{"formula": "single Re-for-Mo substitution in a freestanding 2H-MoS2 monolayer strained in plane to εxx = εyy = −2%", "xc": "HSE06 hybrid DFT", "remark": "a hybrid suits the metal reservoir poorly; not checked against measurements", "formation energy of the neutral defect relative to bulk hcp Re and bulk bcc Mo [eV]": 1.95}
{"formula": "NH substituting for Se in freestanding monolayer 2H-WSe2", "xc": "r2SCAN+rVV10", "remark": "a lower bound, as the guest's own compounds aren't counted; not checked against measurements", "E_f (q = 0), W-rich, μ_N from N2 gas and μ_H from H2 gas [eV]": -1.14, "E_f (q = 0), Se-rich, μ_N from N2 gas and μ_H from H2 gas [eV]": -0.33}